DFT-r2SCAN predicts that SrRuO3 in Imma, #74 has a lowest optical phonon at the zone centre (negative if imaginary) of 61.55 cm⁻¹.
r²SCAN+D4 predicts that BaSiSe3 in C2/m, #12 has a lowest optical phonon at the zone centre (negative if imaginary) of 37.19 cm⁻¹, a mean electronic relative permittivity of 5.458 and a long-wavelength refractive index (mean over directions) of 2.336.
MACE-MPA-0 (machine-learned potential) gives HfZrV2Ge2 in I4mm, #107 a lowest optical phonon at the zone centre (negative if imaginary) of 102.0 cm⁻¹.
HSEsol predicts that Hf2V3Co in R-3m has a lowest optical phonon at the zone centre (negative if imaginary) of 41.75 cm⁻¹.
DFT-r2SCAN gives Na3PSe4 in Pmn2_1, #31 a lowest optical phonon at the zone centre (negative if imaginary) of 18.58 cm⁻¹.
DFT-PBEsol gives Ti3MnFe2 in P4/mmm, #123 (at 4 GPa) a lowest optical phonon at the zone centre (negative if imaginary) of 116.2 cm⁻¹.
HSE12 gives Ti2GeO in R3m, #160 a lowest optical phonon at the zone centre (negative if imaginary) of 98.88 cm⁻¹.
DFT-r2SCAN gives Nb2TiSiC4 in P3m1, #156 (+2.4% uniaxial strain along [11-20]) a lowest optical phonon at the zone centre (negative if imaginary) of 91.80 cm⁻¹.